Simulation summary

## amorphous SiOCN containing 11 atomic percent hydrogen (modeled as Si40O40N18C10H14), one NH3 molecule, at the diffusion bottleneck of one model cell, within a ring of 10 silicon, 3 nitrogen and 7 oxygen atoms, centred 2.12 Å from the nearest atom of the undistorted glass, with a closest contact of 1.96 Å between H and H
r²SCAN+rVV10 results
remark: not checked against measurements; the glass is a bond-switching model
barrier to permeation (highest point of the easiest path through the glass, relative to the free gas): -0.27 eV
barrier to diffusion (highest point of the easiest path through the glass, relative to the lowest site): 0.38 eV
zero-point correction to the barrier to permeation: 0.10 eV

## amorphous hydrogenated silicon nitride (SiN:H) with 20 atomic percent hydrogen (simulation cell Si44N62H26), one CO molecule, bottleneck in one glass cell, ring composition 9 Si + 9 N, center-to-nearest-atom distance 1.26 Å in the unperturbed host, shortest contact r(O···H) = 2.07 Å
r²SCAN+rVV10 results
remark: not checked against measurements; the glass is a bond-switching model; for the intact gas, which may also react with the glass
barrier to permeation (highest point of the easiest path through the glass, relative to the free gas): 1.83 eV
barrier to diffusion (highest point of the easiest path through the glass, relative to the lowest site): 1.88 eV
zero-point correction to the barrier to permeation: 0.06 eV

## densified form of amorphous SiO2, one Xe atom, at one supercell's bottleneck, ringed by 7 Si and 7 O atoms and centred 1.89 Å from the nearest atom of the empty host, with a closest Xe–O contact of 2.73 Å
PBE0-D3(BJ) on r²SCAN+rVV10 geometries results
remark: not checked against measurements; the glass is a bond-switching model
barrier to permeation (highest point of the easiest path through the glass, relative to the free gas): 4.51 eV
barrier to diffusion (highest point of the easiest path through the glass, relative to the lowest site): 3.84 eV

## Si32P4O74 model of phosphosilicate glass with one phosphorus atom per eight silicon atoms, one triplet O2 molecule, bottleneck of one supercell, Si9P1O10 ring, centered 2.18 Å from the nearest atom of the pristine host, shortest guest–host distance 2.55 Å for O···O
PBE0-D3(BJ) on r²SCAN+rVV10 geometries results
remark: not checked against measurements; the glass is a bond-switching model; the search can miss sites where the gas takes an electron or reacts
barrier to permeation (highest point of the easiest path through the glass, relative to the free gas): 0.77 eV
barrier to diffusion (highest point of the easiest path through the glass, relative to the lowest site): 0.95 eV